With r2SCAN, we obtain for the GaIn4Te5 (001) surface [Immm, orthorhombic] (10.8 Å slab) an average distance from each atom to its closest neighbor of 3.008 Å, a height difference between the highest and lowest nuclei in the film of 8.678 Å and a min. internuclear distance of 2.990 Å.
Calculations on the Bi3Ba (311) surface [Pm-3m, cubic] (9.1 Å slab) with r2SCAN yield an average distance from each atom to its closest neighbor of 3.308 Å, a height difference between the highest and lowest nuclei in the film of 7.586 Å and a min. internuclear distance of 3.125 Å.
Calculations on the W2Nb (10-10) surface [P-3m1, trigonal] (7.8 Å slab) with r2SCAN yield an average distance from each atom to its closest neighbor of 2.603 Å, a height difference between the highest and lowest nuclei in the film of 6.151 Å and a min. internuclear distance of 2.555 Å.
With PBEsol, we obtain for the AlPtLa (001) surface [Pnma, orthorhombic] (3.9 Å slab) an average distance from each atom to its closest neighbor of 2.578 Å, a height difference between the highest and lowest nuclei in the film of 3.006 Å and a min. internuclear distance of 2.514 Å.